First-principles data

compound; space group; system; functional; remark; result
Ba3CdN2O; P4/mmm; -; HSE06 hybrid DFT; -; incompressibility 60 GPa
Cd3STe2; Imm2; -2% biaxial strain parallel to (001); HSE06 hybrid DFT; -; wavenumber of the lowest-lying optical phonon at the Brillouin zone centre (negative if imaginary) 36.68 cm-1
CrRbSe2; I-4m2; -; SevenNet-0 (machine-learned potential); doubtful: it relaxed to a cell whose proportions differ from the given one's by over 8%; wavenumber of the lowest-lying optical phonon at the Brillouin zone centre (negative if imaginary) 52.58 cm-1
Cl6Cs2IrNa; Fm-3m; uniaxial strain ∥ [110]: -0.8%; DFT (PBEsol); without LO-TO splitting; maximum zone-center phonon frequency (no LO-TO splitting) 336 cm-1